Calculated properties

yttrium oxide (Y₄O₃) in #139 was studied in revTPSS, where its density of states within about 0.2 eV of the Fermi level equals 0.595 states/eV per atom. Within PBEsol+SOC, lutetium nickel silicide (LuNiSi) in #109 (in the unit cell of CeNiSi) is found to have a density of states within about 0.2 eV of the Fermi level of 0.676 states/eV per atom. cobalt platinum nickel silicide (CoPtNi₂Si₄) in #25 was studied in r²SCAN (remark: doubtful: the average over energy may be far from the value at the Fermi level itself, and can even change the other way), where its density of states within about 0.2 eV of the Fermi level equals 0.194 states/eV per atom. Within r²SCAN, purple plague (Al₂Au) is found to have a density of states within about 0.2 eV of the Fermi level of 0.294 states/eV per atom and a mean Fermi velocity of 11.26 10⁵ m/s. titanium vanadium nitride (TiVN₂) in #12 (+1.5% [001] uniaxial strain) was studied in r²SCAN, where its density of states within about 0.2 eV of the Fermi level equals 0.326 states/eV per atom, its energy relative to the unstrained cell equals 2.483 meV/atom and its uniaxial stress, positive in tension equals 6.031 GPa. Within GAM, the Ru-Co-Cu compound RuCo₅Cu₂ in #187 is found to have a density of states within about 0.2 eV of the Fermi level of 0.941 states/eV per atom, a spin polarisation near the Fermi level of -54.86 % and a largest spin moment on one atom of 1.798 μB. Within AM05, NiTaNb2W4 in C2/m is found to have a density of states within about 0.2 eV of the Fermi level of 0.827 states/eV per atom. Fe3Pt4In in Pmmm was studied in r²SCAN, where its density of states within about 0.2 eV of the Fermi level equals 0.527 states/eV per atom, its spin polarisation near the Fermi level equals -55.17 %, its largest spin moment on one atom equals 3.346 μB and its orbital moment of the most magnetic element equals 0.064 μB. Within r2SCAN+SOC, W2NiPt in Pmm2 (at 2 GPa) is found to have a density of states within about 0.2 eV of the Fermi level of 0.650 states/eV per atom and a mean Fermi velocity of 3.707 10⁵ m/s. CaRhAs in P42/mmc was studied in HSE06, where its density of states within about 0.2 eV of the Fermi level equals 0.407 states/eV per atom. Within GGA-PBEsol, hafnium chromium titanium nitride (HfCr₂TiN₂) in #6 ([100]–[010] shear strain: +1.5%) is found to have a density of states within about 0.2 eV of the Fermi level of 0.686 states/eV per atom, a spin polarisation near the Fermi level of -10.67 %, a largest spin moment on one atom of 0.643 μB, an energy relative to the unstrained cell of 1.012 meV/atom and a shear stress of 1.929 GPa. the In-Ta-Ni compound InTaNi₂ in #123 was studied in r²SCAN, where its density of states within about 0.2 eV of the Fermi level equals 0.513 states/eV per atom, its mean Fermi velocity equals 4.213 10⁵ m/s, its shear modulus (Hill average) equals 53.79 GPa, its Young's modulus (Hill average) equals 144.8 GPa, its elastic constant C11 equals 216.9 GPa and its elastic constant C12 equals 147.3 GPa.